We ran MACE-MPA-0 (machine-learned potential) on Ca2IrPtO6 [P-3m1] and found that its atomic volume is 13.5 Å3/atom. We ran PBEsol on monoclinic Cs2Hg2Br2I3Cl [Pm] (-1.6% axial strain in the [001] direction) and found that its atomic volume is 42.7 Å3/atom.